| Compound | Space group | System | Functional | Remark | Result |
|---|---|---|---|---|---|
| Sn$_{2}$TiS$_{6}$ | C2/m, no. 12 | - | r2SCAN meta-GGA | doubtful: it includes the strain energy of another functional's geometry | enthalpy of formation -0.78 eV per atom |
| Si$_{6}$C$_{5}$Ge | P31m, no. 157 | neutral C vacancy defect (site 1 of 2), 36-atom supercell, elemental reference states | DFT (PBEsol) | doubtful: it includes the strain energy of another functional's geometry | energy of formation 3.64 eV |
| TiWO$_{4}$ | I-4m2, no. 119 | - | DFT (PBE) | - | volume 11.3 Å^3/atom |
| aluminate sodalite Al$_{6}$Ca$_{4}$O$_{12}$S | - | neutral Al vacancy defect, 46-site supercell | DFT (PBE) | - | M$_{tot}$ per cell 3 Bohr magnetons; max. atomic spin moment m$_{s}$ 0.461 Bohr magnetons |